Calculated properties

Within PBEsol, tetragonal PdCoFe2(110) in P4/mmm, No. 123 (d_slab = 5.7 Å) is found to have a total magnetic moment per atom of 2.0 μB/atom.
Within PBEsol, cubic OsMnTi2 in Fm-3m, No. 225 is found to have a total magnetic moment per atom of 0.1 μB/atom.